Computed values

tetragonal Ir3LiTi2 (space group #123) by r²SCAN → formation energy per atom -0.83 eV per atom
tetragonal ordered Li3Sb0.5As0.5 (space group #129), 2 + 2 superlattice by GGA-PBEsol → formation energy per atom -0.67 eV per atom
tetragonal Hf2Pt3Sc (space group #123) by r²SCAN → formation energy per atom -1.12 eV per atom
tetragonal Mn3Si4 (space group #139) by LDA (remark: doubtful: it includes the strain energy of another functional's geometry) → formation energy per atom -0.49 eV per atom
hexagonal AlAuCa (space group #189) by HSE06 → formation energy per atom -0.63 eV per atom
tetragonal CuPdSc2 (space group #123) by GGA-PBEsol → formation energy per atom -0.59 eV per atom
cubic LiOsPbV (space group #216) by RPA@r2SCAN → formation energy per atom 0.10 eV per atom
trigonal CHf3N3Ti (space group #156) by r²SCAN → formation energy per atom -1.57 eV per atom
tetragonal HfIr2Sc (space group #123) by SevenNet-l3i5 (machine-learned potential) → formation energy per atom -1.02 eV per atom
orthorhombic Cd6STe5 (space group #23) by r²SCAN → formation energy per atom -0.50 eV per atom
tetragonal In2Lu5Ru4Y (space group #139) by PET-MAD-S 1.6 (machine-learned potential) → formation energy per atom -0.56 eV per atom
tetragonal CoGaMn (space group #107) by RPA@PBEsol (remark: doubtful: it includes the strain energy of another functional's geometry) → formation energy per atom -0.16 eV per atom
tetragonal CoGaSr (space group #129) by HSE06 → formation energy per atom -0.05 eV per atom
TiMoSe3Te (space group P3m1) by revTPSS (remark: doubtful: it includes the strain energy of another functional's geometry) → formation energy per atom -0.77 eV per atom
trigonal Hf2N4Ta3 (space group #164) by WC (remark: doubtful: it includes the strain energy of another functional's geometry) → formation energy per atom -1.41 eV per atom
rhombohedral O9Sr3W2 (space group #166) by SOGGA → formation energy per atom -2.70 eV per atom